Calculations on Ag2HgNpO6 (P-1, No. 2) with r²SCAN shifted to the HSE06 gap yield a RI (long-wavelength limit) of 3.05, an optical dielectric constant of 9.33, an index of refraction at 589 nm of 2.90, a double refraction at long wavelengths of 1.516, a birefringence value (Δn) at λ = 589 nm of 0.740 and a direct-transition absorption onset at α = 1 × 10⁴ cm⁻¹ of 0.91 eV.
With r²SCAN shifted to the HSE06 gap, we obtain for α′-Ca(BH4)2 (I-42d, No. 122) a RI (long-wavelength limit) of 1.59, an optical dielectric constant of 2.53, an index of refraction at 589 nm of 1.61, a double refraction at long wavelengths of 0.008, a birefringence value (Δn) at λ = 589 nm of 0.008 and a νd of 42.
With r²SCAN+rVV10 shifted to the HSE06 gap, we obtain for C12H9NO3 (P-1, No. 2) a RI (long-wavelength limit) of 1.95, an optical dielectric constant of 3.81, an index of refraction at 589 nm of 2.09, a double refraction at long wavelengths of 0.918, a birefringence value (Δn) at λ = 589 nm of 1.129 and a direct-transition absorption onset at α = 1 × 10⁴ cm⁻¹ of 2.53 eV.
Calculations on Cs2Li2PuO6 (R-3m, No. 166) with r²SCAN shifted to the HSE06 gap with spin–orbit coupling yield a RI (long-wavelength limit) of 1.94, an optical dielectric constant of 3.75, an index of refraction at 589 nm of 2.06, a double refraction at long wavelengths of 0.012, a birefringence value (Δn) at λ = 589 nm of 0.007 and a direct-transition absorption onset at α = 1 × 10⁴ cm⁻¹ of 2.27 eV.
With r²SCAN+rVV10 shifted to the HSE06 gap, we obtain for RbPrSe4 (P4/nbm, No. 125) a RI (long-wavelength limit) of 2.54, an optical dielectric constant of 6.47, an index of refraction at 589 nm of 2.83, a double refraction at long wavelengths of 0.469, a birefringence value (Δn) at λ = 589 nm of 0.658 and a direct-transition absorption onset at α = 1 × 10⁴ cm⁻¹ of 2.28 eV.
With r²SCAN shifted to the HSE06 gap with spin–orbit coupling, we obtain for Cs4SrU3O12 (Im-3m, No. 229) a RI (long-wavelength limit) of 2.02, an optical dielectric constant of 4.08, an index of refraction at 589 nm of 2.08, a νd of 20, a direct-transition absorption onset at α = 1 × 10⁴ cm⁻¹ of 3.37 eV and a computed absorption onset energy minus bandgap of 0.27 eV.
With r²SCAN+rVV10 shifted to the HSE06 gap, we obtain for NaMgInBr6 (P-31c) a RI (long-wavelength limit) of 1.88, an optical dielectric constant of 3.53, an index of refraction at 589 nm of 1.93, a double refraction at long wavelengths of 0.024, a birefringence value (Δn) at λ = 589 nm of 0.028 and a νd of 25.
Calculations on Rb2VTeSe2 (C2/m, No. 12) with r²SCAN+rVV10 shifted to the HSE06 gap yield a RI (long-wavelength limit) of 2.23, an optical dielectric constant of 4.96, an index of refraction at 589 nm of 2.53, a double refraction at long wavelengths of 0.370, a birefringence value (Δn) at λ = 589 nm of 0.704 and a direct-transition absorption onset at α = 1 × 10⁴ cm⁻¹ of 2.14 eV.
Calculations on C12H10O2 (P-1, No. 2) with r²SCAN+rVV10 shifted to the HSE06 gap yield a RI (long-wavelength limit) of 1.82, an optical dielectric constant of 3.30, an index of refraction at 589 nm of 1.87, a double refraction at long wavelengths of 0.447, a birefringence value (Δn) at λ = 589 nm of 0.510 and a νd of 22.
Calculations on TlInSn2Br6 (R3, No. 146) with r²SCAN+rVV10 shifted to the HSE06 gap yield a RI (long-wavelength limit) of 2.27, an optical dielectric constant of 5.15, an index of refraction at 589 nm of 2.42, a double refraction at long wavelengths of 0.032, a birefringence value (Δn) at λ = 589 nm of 0.026 and a νd of 11.
Calculations on K2SnF4 (Fdd2, No. 43) with r²SCAN shifted to the HSE06 gap yield a RI (long-wavelength limit) of 1.56, an optical dielectric constant of 2.42, an index of refraction at 589 nm of 1.59, a double refraction at long wavelengths of 0.036, a birefringence value (Δn) at λ = 589 nm of 0.045 and a νd of 24.
Calculations on Gd2Te3 (Pnma) with r²SCAN+rVV10 shifted to the HSE06 gap yield a RI (long-wavelength limit) of 3.36, an optical dielectric constant of 11.3, an index of refraction at 589 nm of 3.69, a double refraction at long wavelengths of 0.087, a birefringence value (Δn) at λ = 589 nm of 0.257 and a direct-transition absorption onset at α = 1 × 10⁴ cm⁻¹ of 1.09 eV.
Calculations on Y2CuGe2O8 (Cm, No. 8) with r²SCAN shifted to the HSE06 gap yield a RI (long-wavelength limit) of 1.85, an optical dielectric constant of 3.44, an index of refraction at 589 nm of 1.88, a double refraction at long wavelengths of 0.077, a birefringence value (Δn) at λ = 589 nm of 0.086 and a νd of 46.
Calculations on Mn3Cr3W2O16 (P1, No. 1) with r²SCAN+U shifted to the HSE06 gap yield a RI (long-wavelength limit) of 2.39, an optical dielectric constant of 5.71, an index of refraction at 589 nm of 2.68, a double refraction at long wavelengths of 0.133, a birefringence value (Δn) at λ = 589 nm of 0.262 and a direct-transition absorption onset at α = 1 × 10⁴ cm⁻¹ of 2.00 eV.
Calculations on PtSeO3 (C2/m, No. 12) with r²SCAN+rVV10 shifted to the HSE06 gap yield a RI (long-wavelength limit) of 2.22, an optical dielectric constant of 4.94, an index of refraction at 589 nm of 2.32, a double refraction at long wavelengths of 0.226, a birefringence value (Δn) at λ = 589 nm of 0.288 and a direct-transition absorption onset at α = 1 × 10⁴ cm⁻¹ of 2.89 eV.
With r²SCAN+rVV10 shifted to the HSE06 gap, we obtain for C6H11AlCl2O (P-1, No. 2) a RI (long-wavelength limit) of 1.61, an optical dielectric constant of 2.58, an index of refraction at 589 nm of 1.62, a double refraction at long wavelengths of 0.018, a birefringence value (Δn) at λ = 589 nm of 0.020 and a νd of 63.